First-principles data

H/Si(100)-(2×1) with H-Si-Si-H dimers, etch step (*Si)2(*SiH)SiF + HF(g) + H2O(g) → (*Si)2SiF2 + *SiH2 + H2O(g) (HF breaking the Si-Si dimer bond, with H2O as the proton's relay; biaxially strained by -2%), 1.14 nm² surface cell by transition-state theory on rev-vdW-DF2//r2SCAN+rVV10 (remark: r2SCAN+rVV10 missed its lab check on barriers) => log₁₀ of the surface reaction rate constant k (s⁻¹) from the adsorbed state at 25 °C -6.2, log₁₀ of the surface reaction rate constant k (s⁻¹) from the adsorbed state at 250 °C 1.1, log₁₀ of the surface reaction rate constant k (s⁻¹) from the adsorbed state at 600 °C 5.0